{"compound": "Bi1 In1 Sb4 Se6 Te3", "system": "atomically thin sheet", "method": "r2SCAN meta-GGA", "alloy formation energy referenced to the corresponding Bi2Sb4Se6Te3 and In2Sb4Se6Te3 sheets [meV atom⁻¹]": 1.875}